Relaxed structures from a DFT study of Co substituting for Al at the coincidence interface of Al-terminated θ-CuAl2(001) with Ti(0001)

They can include metastable forms and reference structures, such as a clean host or a free molecule. Learned potentials proposed many of the starting structures, and made any amorphous part.

A slab (Al59CoCu30Ti60, net moment 8.2 μB), relaxed in r2SCAN with the first 33 atoms held:
150
Lattice="6.0007 6.0007 0 -12.0015 6.0007 0 0 0 32.61" pbc="T T F"
Ti -7.492 8.605 13.248
Ti 0.922 6.165 13.272
Ti -0.301 1.353 13.446
Ti -3.84 4.972 13.382
Ti 3.599 5.186 13.503
Ti -0.138 8.637 13.491
Ti -2.746 9.723 13.536
Ti -0.957 4.064 13.693
Ti -9.323 6.45 13.74
Ti -4.796 7.582 13.754
Ti 1.766 3.114 14.02
Ti -6.548 5.341 14.112
Ti -2.065 6.854 14.126
Ti -3.009 1.9 14.181
Ti -5.499 10.45 14.173
Cu -2.578 4.207 15.581
Cu 0.561 7.338 15.555
Cu -8.02 9.751 15.587
Al -4.906 3.702 15.719
Cu -11.01 6.674 15.705
Al -6.831 7.6 15.739
Al 1.985 5.353 15.826
Al -0.518 2.738 15.978
Al -9.131 5.097 15.972
Al 4.624 6.164 15.962
Al -4.099 6.186 16.127
Cu -3.94 8.69 16.074
Al -1.425 8.85 16.081
Al -0.828 5.589 16.41
Cu -6.556 5.29 16.787
Al -9.556 8.259 16.788
Al -5.887 10.033 16.922
Al -3.26 1.994 16.977
Co -0.034 6.444 5.229
Ti -7.016 4.249 6.618
Ti -2.095 5.493 6.558
Ti 2.38 6.676 6.591
Ti 1.295 1.752 6.701
Ti -4.108 3.541 6.748
Ti 0.603 4.673 6.668
Ti 5.366 5.876 6.656
Ti -7.838 7.087 6.711
Ti -2.887 8.244 6.675
Ti -5.875 9.027 6.704
Ti -1.363 2.489 6.998
Ti -9.721 4.904 7.002
Ti 3.453 3.727 7.073
Ti -4.906 6.18 7.145
Ti -0.162 7.407 7.195
Ti 1.525 3.34 8.927
Ti -1.049 4.413 8.91
Ti 3.777 5.665 8.858
Ti -9.423 6.827 8.941
Ti -5.66 10.63 8.93
Ti -3.282 2.179 8.957
Ti -5.783 3.352 8.961
Ti -6.862 5.81 8.957
Ti -2.124 6.96 9.007
Ti -4.584 8.1 8.956
Ti -0.124 1.282 9.234
Ti 1.127 5.994 9.214
Ti -7.25 8.45 9.231
Ti -2.459 9.665 9.172
Ti -3.662 4.848 9.332
Ti 3.29 3.9 11.036
Ti -0.29 7.497 10.985
Ti -9.883 5.053 11.23
Ti -5.088 6.33 11.191
Ti -1.518 2.69 11.25
Ti 2.917 6.579 11.367
Ti -4.189 3.03 11.544
Ti -6.725 4.179 11.456
Ti 0.671 4.206 11.464
Ti -1.826 5.37 11.475
Ti -7.74 6.644 11.47
Ti -10.273 7.711 11.479
Ti -5.463 8.989 11.473
Ti -6.548 11.452 11.497
Ti -2.935 7.881 11.59
Cu 3.396 4.491 17.819
Cu -5.545 7.427 17.824
Cu 0.262 1.407 17.889
Cu -2.725 4.455 17.905
Cu 0.32 7.392 17.903
Cu -2.45 10.14 17.983
Al -9.607 6.314 18.865
Al -7.696 8.317 18.96
Al -1.663 2.413 19.141
Al -4.714 3.431 19.116
Al 1.281 3.479 19.057
Al -3.67 6.414 19.11
Al 2.379 6.415 19.149
Al -4.548 9.356 19.113
Al -6.612 5.403 19.23
Al -0.656 5.389 19.166
Al -6.546 11.334 19.163
Al -1.69 8.243 19.25
Cu 0.384 1.387 20.249
Cu 3.372 4.381 20.227
Cu -8.648 4.408 20.331
Cu -2.675 4.405 20.305
Cu -5.669 7.442 20.286
Cu 0.372 7.4 20.318
Al 4.298 6.463 21.449
Al -9.601 8.362 21.424
Al -3.619 2.377 21.513
Al -6.589 3.461 21.543
Al -0.61 3.466 21.484
Al -10.676 5.365 21.472
Al -4.705 5.392 21.51
Al 1.297 5.351 21.492
Al -7.701 6.455 21.526
Al -1.702 6.453 21.526
Al -3.603 8.336 21.547
Al -6.611 9.445 21.463
Cu 0.348 1.412 22.636
Cu 3.356 4.415 22.638
Cu -8.653 4.409 22.723
Cu -2.668 4.411 22.703
Cu -5.67 7.416 22.71
Cu 0.356 7.408 22.728
Al -1.702 2.334 23.819
Al 1.322 3.44 23.803
Al -0.583 5.331 23.843
Al -9.613 6.47 23.843
Al -1.748 8.311 23.831
Al -7.729 8.377 23.837
Al -6.61 11.369 23.803
Al -4.732 3.48 23.935
Al -6.594 5.355 23.933
Al 2.404 6.443 23.851
Al -4.728 9.482 23.851
Al -3.742 6.345 24.018
Cu 0.33 1.408 25.086
Cu -2.635 4.362 25.13
Cu 3.349 4.395 25.105
Cu -8.661 4.421 25.184
Cu -5.712 7.443 25.157
Cu 0.362 7.401 25.189
Al -3.482 2.254 26.073
Al 2.325 2.393 26.122
Al -0.572 3.475 26.08
Al 1.292 5.291 26.09
Al -10.745 5.374 26.1
Al -1.757 6.446 26.083
Al 4.324 6.407 26.102
Al -7.827 6.58 26.087
Al -3.607 8.305 26.085
Al -6.574 9.523 26.093
Al -0.896 9.167 26.308

A slab (Al60Cu30Ti60, net moment 4.9 μB), relaxed in r2SCAN with the first 33 atoms held:
150
Lattice="6.0007 6.0007 0 -12.0015 6.0007 0 0 0 32.61" pbc="T T F"
Ti -7.492 8.605 13.248
Ti 0.922 6.165 13.272
Ti -0.301 1.353 13.446
Ti -3.84 4.972 13.382
Ti 3.599 5.186 13.503
Ti -0.138 8.637 13.491
Ti -2.746 9.723 13.536
Ti -0.957 4.064 13.693
Ti -9.323 6.45 13.74
Ti -4.796 7.582 13.754
Ti 1.766 3.114 14.02
Ti -6.548 5.341 14.112
Ti -2.065 6.854 14.126
Ti -3.009 1.9 14.181
Ti -5.499 10.45 14.173
Cu -2.578 4.207 15.581
Cu 0.561 7.338 15.555
Cu -8.02 9.751 15.587
Al -4.906 3.702 15.719
Cu -11.01 6.674 15.705
Al -6.831 7.6 15.739
Al 1.985 5.353 15.826
Al -0.518 2.738 15.978
Al -9.131 5.097 15.972
Al 4.624 6.164 15.962
Al -4.099 6.186 16.127
Cu -3.94 8.69 16.074
Al -1.425 8.85 16.081
Al -0.828 5.589 16.41
Cu -6.556 5.29 16.787
Al -9.556 8.259 16.788
Al -5.887 10.033 16.922
Al -3.26 1.994 16.977
Ti -7.075 4.192 6.636
Ti -2.218 5.476 6.582
Ti 1.303 1.828 6.685
Ti 0.687 4.706 6.695
Ti 5.44 5.882 6.696
Ti 2.483 6.768 6.653
Ti -7.878 7.086 6.699
Ti -3.027 8.278 6.706
Ti -5.916 8.994 6.736
Ti -4.065 3.565 6.754
Ti -1.341 2.507 7.015
Ti -9.743 4.915 7.021
Ti 3.455 3.726 7.097
Ti -4.938 6.159 7.146
Ti -0.174 7.317 7.1
Ti -5.78 3.292 8.9
Ti -1.027 4.45 8.883
Ti 3.783 5.669 8.854
Ti -6.875 5.782 8.943
Ti -9.447 6.822 8.938
Ti -3.25 2.208 9.002
Ti 1.518 3.347 8.951
Ti -2.105 6.98 8.967
Ti -4.602 8.075 8.989
Ti -5.67 10.6 8.964
Ti 1.138 6.028 9.176
Ti -7.267 8.427 9.248
Ti -2.476 9.664 9.19
Ti -0.121 1.27 9.253
Ti -3.672 4.863 9.326
Ti 3.294 3.901 11.044
Ti -0.289 7.489 10.985
Ti -1.507 2.707 11.247
Ti -9.89 5.05 11.239
Ti -5.105 6.315 11.209
Ti -6.729 4.161 11.437
Ti 2.914 6.589 11.374
Ti -4.191 3.038 11.537
Ti 0.676 4.225 11.464
Ti -1.83 5.374 11.46
Ti 5.45 5.449 11.508
Ti -7.746 6.629 11.469
Ti -10.275 7.715 11.48
Ti -5.47 8.982 11.48
Ti -2.942 7.873 11.584
Cu 3.398 4.488 17.821
Cu -5.543 7.425 17.824
Cu 0.266 1.408 17.89
Cu -2.715 4.455 17.905
Cu 0.332 7.377 17.902
Cu -2.448 10.141 17.983
Al -9.605 6.312 18.861
Al -7.692 8.318 18.951
Al -1.66 2.41 19.135
Al -4.707 3.425 19.105
Al 1.291 3.476 19.062
Al -3.662 6.418 19.105
Al 2.391 6.408 19.147
Al -4.552 9.359 19.105
Al -6.598 5.391 19.228
Al -0.645 5.373 19.163
Al -1.685 8.232 19.221
Al -6.547 11.336 19.164
Cu 3.378 4.375 20.234
Cu 0.384 1.389 20.256
Cu -8.647 4.409 20.325
Cu -2.673 4.399 20.296
Cu -5.668 7.442 20.277
Cu 0.376 7.394 20.309
Al -9.617 8.376 21.445
Al -3.599 2.358 21.491
Al -6.6 3.446 21.512
Al -0.606 3.46 21.48
Al 1.302 5.346 21.486
Al -10.675 5.37 21.467
Al -4.714 5.376 21.483
Al -1.692 6.448 21.504
Al 4.311 6.445 21.463
Al -7.715 6.472 21.502
Al -3.605 8.348 21.523
Al -6.612 9.448 21.462
Cu 0.347 1.404 22.658
Cu -8.652 4.405 22.709
Cu -2.663 4.415 22.687
Cu 3.351 4.414 22.66
Cu -5.66 7.417 22.694
Cu 0.354 7.404 22.712
Al -1.71 2.351 23.833
Al 1.305 3.451 23.832
Al -7.713 8.369 23.85
Al -6.6 11.353 23.832
Al -4.712 3.466 23.863
Al -6.603 5.37 23.868
Al -0.597 5.351 23.86
Al -9.604 6.466 23.852
Al -3.6 6.474 23.856
Al 2.403 6.452 23.854
Al -1.697 8.36 23.885
Al -4.709 9.467 23.868
Cu 0.348 1.405 25.114
Cu -2.655 4.409 25.133
Cu 3.345 4.41 25.132
Cu -8.656 4.411 25.167
Cu -5.662 7.423 25.154
Cu 0.354 7.407 25.169
Al -3.547 2.317 26.079
Al -6.549 3.517 26.1
Al -0.584 3.47 26.078
Al 1.256 5.298 26.081
Al -4.72 5.355 26.101
Al -7.754 6.513 26.092
Al -1.733 6.476 26.105
Al 4.283 6.48 26.08
Al -9.597 8.346 26.1
Al -3.569 8.315 26.1
Al -6.583 9.51 26.093
Al -4.741 11.337 26.091

A slab (Al59CoCu30Ti60, net moment 7.5 μB), relaxed in r2SCAN with the first 33 atoms held:
150
Lattice="6.0007 6.0007 0 -12.0015 6.0007 0 0 0 32.61" pbc="T T F"
Ti -7.492 8.605 13.248
Ti 0.922 6.165 13.272
Ti -0.301 1.353 13.446
Ti -3.84 4.972 13.382
Ti 3.599 5.186 13.503
Ti -0.138 8.637 13.491
Ti -2.746 9.723 13.536
Ti -0.957 4.064 13.693
Ti -9.323 6.45 13.74
Ti -4.796 7.582 13.754
Ti 1.766 3.114 14.02
Ti -6.548 5.341 14.112
Ti -2.065 6.854 14.126
Ti -3.009 1.9 14.181
Ti -5.499 10.45 14.173
Cu -2.578 4.207 15.581
Cu 0.561 7.338 15.555
Cu -8.02 9.751 15.587
Al -4.906 3.702 15.719
Cu -11.01 6.674 15.705
Al -6.831 7.6 15.739
Al 1.985 5.353 15.826
Al -0.518 2.738 15.978
Al -9.131 5.097 15.972
Al 4.624 6.164 15.962
Al -4.099 6.186 16.127
Cu -3.94 8.69 16.074
Al -1.425 8.85 16.081
Al -0.828 5.589 16.41
Cu -6.556 5.29 16.787
Al -9.556 8.259 16.788
Al -5.887 10.033 16.922
Al -3.26 1.994 16.977
Ti -2.15 5.581 6.499
Ti -7.036 4.196 6.624
Ti 2.477 6.78 6.648
Ti 1.298 1.801 6.702
Ti 0.707 4.709 6.694
Ti 5.411 5.877 6.683
Ti -7.883 7.081 6.691
Ti -3.024 8.298 6.705
Ti -5.913 8.976 6.737
Ti -3.989 3.597 6.789
Ti -1.342 2.507 7.038
Ti -9.73 4.928 7.021
Ti 3.45 3.722 7.109
Ti -0.163 7.314 7.094
Ti -4.891 6.175 7.16
Ti -5.763 3.295 8.896
Ti -1.035 4.471 8.865
Ti 3.782 5.667 8.858
Ti -6.857 5.791 8.934
Ti -5.67 10.605 8.95
Ti -3.253 2.195 9.021
Ti 1.503 3.341 8.954
Ti -9.433 6.826 8.95
Ti -2.108 6.993 8.965
Ti -4.589 8.092 8.998
Ti 1.14 6.02 9.185
Ti -2.457 9.676 9.191
Ti -0.116 1.258 9.264
Ti -3.657 4.854 9.348
Ti -7.257 8.428 9.251
Ti 3.293 3.899 11.038
Ti -0.284 7.497 10.979
Ti -1.501 2.715 11.234
Ti -9.888 5.05 11.232
Ti -5.097 6.323 11.202
Ti -6.716 4.165 11.436
Ti 2.921 6.587 11.381
Ti 0.681 4.221 11.47
Ti -1.819 5.38 11.461
Ti -7.74 6.627 11.468
Ti -10.268 7.713 11.487
Ti -5.464 8.985 11.487
Ti -6.549 11.444 11.508
Ti -4.185 3.032 11.551
Ti -2.936 7.879 11.587
Cu 3.407 4.477 17.836
Cu -5.541 7.417 17.822
Cu 0.276 1.4 17.904
Cu -2.718 4.45 17.902
Cu 0.361 7.334 17.898
Cu -2.45 10.134 17.973
Al -9.605 6.307 18.872
Al -7.692 8.31 18.966
Al -1.634 2.408 19.135
Al -4.703 3.405 19.104
Al 1.316 3.442 19.099
Al -3.652 6.416 19.11
Al -4.554 9.352 19.101
Al -0.626 5.34 19.157
Al -6.6 5.382 19.224
Al 2.417 6.396 19.165
Al -1.658 8.23 19.198
Al -6.552 11.334 19.185
Cu 0.388 1.373 20.294
Cu -8.653 4.398 20.308
Cu -2.663 4.383 20.289
Cu 3.384 4.362 20.273
Cu -5.672 7.435 20.27
Cu 0.385 7.369 20.295
Al -3.58 2.329 21.481
Al -6.593 3.435 21.492
Al -0.594 3.439 21.506
Al 1.314 5.317 21.507
Al -10.682 5.358 21.486
Al -4.702 5.372 21.475
Al -1.701 6.426 21.496
Al 4.324 6.417 21.529
Al -7.731 6.472 21.487
Al -3.612 8.317 21.521
Al -9.627 8.37 21.515
Al -6.61 9.44 21.489
Cu 0.344 1.388 22.726
Cu -8.656 4.377 22.67
Cu -2.665 4.395 22.674
Cu 3.356 4.391 22.728
Cu -5.669 7.397 22.68
Cu 0.346 7.384 22.673
Al -1.706 2.365 23.845
Al -4.725 3.45 23.793
Al -6.61 5.344 23.8
Al -0.605 5.299 23.826
Al -9.585 6.435 23.847
Al 2.387 6.452 23.848
Al -1.777 8.26 23.798
Al -4.75 9.443 23.834
Al -7.679 8.356 23.863
Al 1.357 3.402 23.961
Al 5.362 5.39 23.969
Al -3.733 6.335 23.998
Cu -8.698 4.352 25.07
Cu -2.674 4.399 25.134
Cu 0.313 7.349 25.075
Cu 0.359 1.406 25.241
Cu -5.661 7.386 25.16
Cu 3.364 4.406 25.259
Co -5.127 4.924 25.712
Al -0.601 3.535 26.117
Al 1.264 5.354 26.131
Al -1.724 6.454 26.11
Al 4.005 6.757 26.083
Al -9.296 8.059 26.099
Al -3.587 8.318 26.111
Al -6.502 9.477 26.137
Al -4.663 11.326 26.147
Al -0.756 9.29 26.171
Al -3.925 2.64 26.282
Al -7.417 6.114 26.297

A slab (Al59CoCu30Ti60, net moment 4.9 μB), relaxed in r2SCAN with the first 33 atoms held:
150
Lattice="6.0007 6.0007 0 -12.0015 6.0007 0 0 0 32.61" pbc="T T F"
Ti -7.492 8.605 13.248
Ti 0.922 6.165 13.272
Ti -0.301 1.353 13.446
Ti -3.84 4.972 13.382
Ti 3.599 5.186 13.503
Ti -0.138 8.637 13.491
Ti -2.746 9.723 13.536
Ti -0.957 4.064 13.693
Ti -9.323 6.45 13.74
Ti -4.796 7.582 13.754
Ti 1.766 3.114 14.02
Ti -6.548 5.341 14.112
Ti -2.065 6.854 14.126
Ti -3.009 1.9 14.181
Ti -5.499 10.45 14.173
Cu -2.578 4.207 15.581
Cu 0.561 7.338 15.555
Cu -8.02 9.751 15.587
Al -4.906 3.702 15.719
Cu -11.01 6.674 15.705
Al -6.831 7.6 15.739
Al 1.985 5.353 15.826
Al -0.518 2.738 15.978
Al -9.131 5.097 15.972
Al 4.624 6.164 15.962
Al -4.099 6.186 16.127
Cu -3.94 8.69 16.074
Al -1.425 8.85 16.081
Al -0.828 5.589 16.41
Cu -6.556 5.29 16.787
Al -9.556 8.259 16.788
Al -5.887 10.033 16.922
Al -3.26 1.994 16.977
Co -1.168 7.844 5.237
Ti -2.143 5.636 6.519
Ti -6.996 4.043 6.601
Ti 2.482 6.724 6.599
Ti -3.011 8.254 6.641
Ti 1.311 1.809 6.703
Ti 0.689 4.712 6.677
Ti 5.386 5.889 6.668
Ti -7.836 7.017 6.68
Ti -5.892 8.987 6.724
Ti -4.033 3.565 6.756
Ti -1.34 2.508 7.042
Ti -9.704 4.932 7.033
Ti 3.437 3.721 7.098
Ti -4.914 6.14 7.107
Ti -0.118 7.364 7.183
Ti 1.495 3.346 8.946
Ti -1.031 4.49 8.855
Ti 3.796 5.673 8.861
Ti -6.869 5.784 8.931
Ti -9.419 6.837 8.95
Ti -5.662 10.597 8.935
Ti -3.259 2.191 8.996
Ti -5.746 3.335 8.974
Ti -2.109 7.006 9.017
Ti -4.598 8.085 8.979
Ti 1.162 6 9.223
Ti -7.256 8.427 9.231
Ti -2.446 9.664 9.195
Ti -0.097 1.249 9.262
Ti -3.64 4.866 9.309
Ti 3.297 3.902 11.024
Ti -0.275 7.502 10.989
Ti -1.491 2.717 11.208
Ti -9.886 5.055 11.216
Ti -5.085 6.317 11.185
Ti 2.94 6.591 11.381
Ti -6.718 4.172 11.458
Ti 0.687 4.215 11.476
Ti -1.814 5.381 11.469
Ti -7.735 6.631 11.469
Ti -10.261 7.717 11.491
Ti -5.461 8.98 11.478
Ti -6.542 11.44 11.508
Ti -4.171 3.038 11.555
Ti -2.933 7.88 11.593
Cu 3.396 4.49 17.819
Cu -5.546 7.427 17.824
Cu 0.262 1.407 17.889
Cu -2.725 4.456 17.905
Cu 0.32 7.392 17.903
Cu -2.45 10.14 17.982
Al -9.608 6.313 18.864
Al -7.697 8.316 18.96
Al -1.664 2.413 19.141
Al -4.714 3.431 19.115
Al 1.281 3.48 19.057
Al -3.671 6.414 19.11
Al 2.379 6.415 19.149
Al -4.548 9.356 19.113
Al -6.613 5.403 19.23
Al -0.656 5.389 19.166
Al -6.546 11.334 19.164
Al -1.69 8.243 19.251
Cu 0.384 1.387 20.249
Cu 3.372 4.381 20.227
Cu -8.648 4.408 20.331
Cu -2.675 4.405 20.305
Cu -5.669 7.443 20.286
Cu 0.371 7.4 20.318
Al 4.297 6.463 21.449
Al -9.602 8.362 21.424
Al -3.619 2.377 21.512
Al -6.59 3.461 21.543
Al -0.61 3.467 21.484
Al -10.676 5.365 21.472
Al -4.705 5.392 21.51
Al 1.297 5.352 21.492
Al -7.701 6.455 21.526
Al -1.703 6.454 21.526
Al -3.603 8.337 21.547
Al -6.611 9.446 21.463
Cu 0.347 1.412 22.637
Cu 3.355 4.415 22.638
Cu -8.653 4.409 22.723
Cu -2.669 4.412 22.703
Cu -5.671 7.416 22.71
Cu 0.356 7.408 22.728
Al -1.703 2.334 23.819
Al 1.321 3.441 23.803
Al -0.584 5.331 23.843
Al -9.614 6.47 23.843
Al -1.748 8.312 23.832
Al -7.729 8.377 23.838
Al -6.611 11.369 23.803
Al -4.733 3.479 23.935
Al -6.594 5.355 23.933
Al 2.404 6.444 23.852
Al -4.728 9.482 23.851
Al -3.742 6.346 24.018
Cu 0.329 1.408 25.086
Cu -2.636 4.362 25.13
Cu 3.349 4.395 25.105
Cu -8.661 4.422 25.185
Cu -5.712 7.443 25.157
Cu 0.361 7.401 25.189
Al -3.483 2.256 26.073
Al 2.325 2.392 26.122
Al -0.574 3.474 26.081
Al 1.29 5.29 26.089
Al -10.746 5.374 26.1
Al -1.758 6.447 26.084
Al 4.323 6.409 26.101
Al -7.827 6.58 26.087
Al -3.607 8.306 26.087
Al -6.574 9.523 26.094
Al -0.896 9.167 26.308

A slab (Al59CoCu30Ti60, net moment 1.9 μB), relaxed in r2SCAN with the first 33 atoms held:
150
Lattice="6.0007 6.0007 0 -12.0015 6.0007 0 0 0 32.61" pbc="T T F"
Ti -7.492 8.605 13.248
Ti 0.922 6.165 13.272
Ti -0.301 1.353 13.446
Ti -3.84 4.972 13.382
Ti 3.599 5.186 13.503
Ti -0.138 8.637 13.491
Ti -2.746 9.723 13.536
Ti -0.957 4.064 13.693
Ti -9.323 6.45 13.74
Ti -4.796 7.582 13.754
Ti 1.766 3.114 14.02
Ti -6.548 5.341 14.112
Ti -2.065 6.854 14.126
Ti -3.009 1.9 14.181
Ti -5.499 10.45 14.173
Cu -2.578 4.207 15.581
Cu 0.561 7.338 15.555
Cu -8.02 9.751 15.587
Al -4.906 3.702 15.719
Cu -11.01 6.674 15.705
Al -6.831 7.6 15.739
Al 1.985 5.353 15.826
Al -0.518 2.738 15.978
Al -9.131 5.097 15.972
Al 4.624 6.164 15.962
Al -4.099 6.186 16.127
Cu -3.94 8.69 16.074
Al -1.425 8.85 16.081
Al -0.828 5.589 16.41
Cu -6.556 5.29 16.787
Al -9.556 8.259 16.788
Al -5.887 10.033 16.922
Al -3.26 1.994 16.977
Co -4.722 5.282 5.257
Ti -6.927 4.294 6.541
Ti 0.559 4.692 6.637
Ti 2.497 6.592 6.646
Ti 1.322 1.806 6.69
Ti -4.2 3.504 6.716
Ti -2.384 5.416 6.655
Ti 5.406 5.89 6.696
Ti -7.755 7.025 6.69
Ti -2.916 8.292 6.691
Ti -5.809 9.038 6.707
Ti -1.325 2.516 7.011
Ti -9.7 4.934 7.026
Ti -0.191 7.313 7.038
Ti 3.475 3.71 7.091
Ti -4.957 6.218 7.222
Ti -3.255 2.188 8.938
Ti -5.83 3.261 8.901
Ti 1.52 3.385 8.906
Ti -1.035 4.439 8.899
Ti 3.81 5.669 8.892
Ti -9.411 6.87 8.932
Ti -6.9 5.771 9.015
Ti -2.114 6.958 8.968
Ti -4.566 8.138 9.013
Ti -5.646 10.638 8.958
Ti 1.125 6.039 9.147
Ti -0.097 1.29 9.247
Ti -7.222 8.436 9.224
Ti -2.463 9.657 9.193
Ti -3.688 4.827 9.351
Ti 3.301 3.895 11.029
Ti -0.297 7.473 10.993
Ti -1.519 2.695 11.244
Ti -9.87 5.072 11.212
Ti -5.093 6.333 11.188
Ti -6.72 4.162 11.448
Ti 0.675 4.226 11.449
Ti 2.909 6.579 11.368
Ti -4.194 3.02 11.526
Ti -1.832 5.366 11.467
Ti 5.456 5.457 11.508
Ti -7.734 6.647 11.486
Ti -10.269 7.728 11.485
Ti -5.453 8.998 11.492
Ti -2.936 7.872 11.594
Cu 3.395 4.49 17.818
Cu -5.545 7.427 17.824
Cu 0.262 1.407 17.888
Cu -2.727 4.455 17.905
Cu 0.32 7.391 17.902
Cu -2.451 10.14 17.983
Al -9.607 6.314 18.866
Al -7.696 8.317 18.959
Al -1.664 2.412 19.141
Al -4.715 3.43 19.116
Al 1.28 3.479 19.056
Al -3.67 6.415 19.11
Al 2.379 6.416 19.149
Al -4.548 9.356 19.113
Al -6.613 5.403 19.23
Al -0.657 5.389 19.166
Al -6.547 11.334 19.163
Al -1.69 8.243 19.25
Cu 0.384 1.386 20.248
Cu 3.371 4.38 20.226
Cu -8.648 4.407 20.332
Cu -2.676 4.404 20.305
Cu -5.669 7.442 20.286
Cu 0.371 7.4 20.318
Al 4.297 6.462 21.447
Al -9.602 8.361 21.422
Al -3.62 2.377 21.513
Al -6.59 3.461 21.544
Al -0.611 3.465 21.483
Al -10.677 5.364 21.471
Al -4.706 5.392 21.51
Al 1.296 5.35 21.491
Al -7.702 6.454 21.526
Al -1.703 6.452 21.526
Al -3.604 8.336 21.547
Al -6.612 9.445 21.462
Cu 0.347 1.411 22.635
Cu 3.355 4.414 22.636
Cu -8.654 4.408 22.724
Cu -2.669 4.41 22.703
Cu -5.671 7.415 22.71
Cu 0.355 7.407 22.729
Al -1.703 2.332 23.818
Al 1.321 3.439 23.801
Al -0.584 5.33 23.843
Al 2.404 6.442 23.849
Al -9.615 6.469 23.842
Al -1.751 8.308 23.831
Al -7.73 8.376 23.836
Al -6.611 11.368 23.801
Al -4.733 3.478 23.936
Al -6.595 5.354 23.934
Al -4.729 9.481 23.851
Al -3.746 6.341 24.02
Cu 0.328 1.407 25.084
Cu -2.635 4.358 25.131
Cu 3.348 4.394 25.102
Cu -8.661 4.42 25.186
Cu -5.715 7.442 25.157
Cu 0.36 7.4 25.19
Al -3.48 2.248 26.071
Al 2.319 2.396 26.124
Al -0.571 3.474 26.079
Al 1.293 5.29 26.089
Al -10.747 5.373 26.098
Al -1.76 6.442 26.082
Al 4.327 6.401 26.103
Al -7.833 6.583 26.084
Al -3.61 8.303 26.085
Al -6.576 9.523 26.092
Al -0.906 9.156 26.311

A slab (Al60Cu30Ti60, net moment 3.5 μB), relaxed in r2SCAN with the first 33 atoms held:
150
Lattice="6.0007 6.0007 0 -12.0015 6.0007 0 0 0 32.61" pbc="T T F"
Ti -7.492 8.605 13.248
Ti 0.922 6.165 13.272
Ti -0.301 1.353 13.446
Ti -3.84 4.972 13.382
Ti 3.599 5.186 13.503
Ti -0.138 8.637 13.491
Ti -2.746 9.723 13.536
Ti -0.957 4.064 13.693
Ti -9.323 6.45 13.74
Ti -4.796 7.582 13.754
Ti 1.766 3.114 14.02
Ti -6.548 5.341 14.112
Ti -2.065 6.854 14.126
Ti -3.009 1.9 14.181
Ti -5.499 10.45 14.173
Cu -2.578 4.207 15.581
Cu 0.561 7.338 15.555
Cu -8.02 9.751 15.587
Al -4.906 3.702 15.719
Cu -11.01 6.674 15.705
Al -6.831 7.6 15.739
Al 1.985 5.353 15.826
Al -0.518 2.738 15.978
Al -9.131 5.097 15.972
Al 4.624 6.164 15.962
Al -4.099 6.186 16.127
Cu -3.94 8.69 16.074
Al -1.425 8.85 16.081
Al -0.828 5.589 16.41
Cu -6.556 5.29 16.787
Al -9.556 8.259 16.788
Al -5.887 10.033 16.922
Al -3.26 1.994 16.977
Ti -7.089 4.221 6.647
Ti 1.301 1.803 6.685
Ti -4.124 3.52 6.711
Ti 0.613 4.682 6.689
Ti -2.284 5.399 6.673
Ti 5.413 5.881 6.69
Ti 2.482 6.692 6.653
Ti -7.845 7.092 6.72
Ti -2.98 8.284 6.721
Ti -5.903 9.02 6.72
Ti -1.346 2.507 7
Ti -9.747 4.911 7.013
Ti 3.447 3.725 7.09
Ti -4.948 6.144 7.131
Ti -0.174 7.327 7.095
Ti -5.806 3.287 8.902
Ti 1.523 3.352 8.933
Ti -1.035 4.428 8.91
Ti 3.787 5.664 8.87
Ti -9.442 6.823 8.936
Ti -3.262 2.207 8.97
Ti -6.878 5.782 8.962
Ti -2.106 6.967 8.972
Ti -4.609 8.069 8.968
Ti -5.662 10.611 8.96
Ti -0.124 1.28 9.243
Ti 1.126 6.026 9.164
Ti -7.266 8.438 9.244
Ti -2.493 9.663 9.197
Ti -3.693 4.86 9.314
Ti 3.288 3.899 11.048
Ti -0.294 7.481 10.99
Ti -9.892 5.054 11.249
Ti -5.106 6.315 11.215
Ti -1.52 2.694 11.257
Ti -6.737 4.161 11.437
Ti 2.901 6.586 11.369
Ti -4.198 3.04 11.522
Ti 0.667 4.223 11.457
Ti -1.841 5.367 11.464
Ti 5.446 5.453 11.503
Ti -7.749 6.636 11.472
Ti -10.281 7.717 11.477
Ti -5.47 8.983 11.472
Ti -2.945 7.87 11.582
Cu 3.398 4.488 17.821
Cu -5.543 7.425 17.824
Cu 0.266 1.408 17.89
Cu -2.715 4.455 17.905
Cu 0.332 7.377 17.902
Cu -2.449 10.141 17.983
Al -9.604 6.313 18.861
Al -7.691 8.319 18.95
Al -1.66 2.409 19.135
Al -4.707 3.424 19.105
Al 1.291 3.475 19.062
Al -3.662 6.418 19.105
Al 2.391 6.408 19.147
Al -4.552 9.36 19.105
Al -6.598 5.391 19.228
Al -0.645 5.373 19.163
Al -1.685 8.232 19.221
Al -6.548 11.336 19.164
Cu 3.378 4.375 20.234
Cu 0.384 1.389 20.256
Cu -8.647 4.409 20.325
Cu -2.673 4.399 20.296
Cu -5.668 7.442 20.277
Cu 0.376 7.394 20.31
Al -9.617 8.375 21.445
Al -3.599 2.357 21.491
Al -6.601 3.445 21.513
Al -0.606 3.459 21.48
Al 1.302 5.346 21.486
Al -10.675 5.37 21.467
Al -4.714 5.375 21.482
Al -1.692 6.447 21.504
Al 4.311 6.445 21.463
Al -7.715 6.472 21.501
Al -3.604 8.348 21.523
Al -6.612 9.448 21.462
Cu 0.347 1.403 22.658
Cu -8.652 4.405 22.709
Cu -2.663 4.415 22.686
Cu 3.35 4.413 22.66
Cu -5.66 7.417 22.693
Cu 0.354 7.404 22.712
Al -1.71 2.35 23.832
Al 1.305 3.451 23.832
Al -7.713 8.368 23.849
Al -6.601 11.352 23.832
Al -4.711 3.466 23.863
Al -6.603 5.371 23.868
Al -0.596 5.351 23.86
Al -9.604 6.465 23.852
Al -3.6 6.475 23.853
Al 2.403 6.452 23.855
Al -1.697 8.36 23.887
Al -4.709 9.467 23.868
Cu 0.347 1.404 25.114
Cu -2.655 4.408 25.131
Cu 3.344 4.409 25.132
Cu -8.656 4.41 25.168
Cu -5.663 7.424 25.153
Cu 0.353 7.407 25.17
Al -3.546 2.316 26.078
Al -6.544 3.522 26.097
Al -0.584 3.469 26.078
Al 1.255 5.297 26.081
Al -4.714 5.36 26.102
Al -7.755 6.513 26.092
Al -1.734 6.474 26.104
Al 4.283 6.479 26.08
Al -9.598 8.346 26.1
Al -3.57 8.313 26.099
Al -6.584 9.51 26.093
Al -4.742 11.337 26.092
